Computed values

Cs4KRb3Te4 (space group P-43m) was studied in DFT-PBEsol, where its electron effective mass equals 0.31 m0.